{"formula": "HBr precursor or reactant on a dried a-SiO2 film surface with strained, exposed Si and 1.4 free OH/nm²", "case": "molecular adsorption, coverage 0.69 nm⁻²", "xc": "ωB97M-V//r²SCAN+rVV10", "remark": "the same calculation in r2SCAN+rVV10 missed its lab check; one small patch, and a learned potential made the glass; the surface is metastable, as it has a lower form", "E_ads (negative for stable adsorption) [eV]": -0.38}